Simulation summary

HISS predicts that Br4Cl2HfRb2 (No. 12) has a computed bandgap energy of 4.96 eV.
HSE06 predicts that GaLa2Zn (No. 25) has a computed bandgap energy of 0.00 eV.
GW (G0W0 from r2SCAN) predicts that Pb3Se4Sn (No. 123) (remark: doubtful: the gap is so narrow that the bands may be crossed or inverted) has a computed bandgap energy of 0.13 eV.
r2SCAN predicts that Be2CdSe2Te (No. 36) has a computed bandgap energy of 2.07 eV.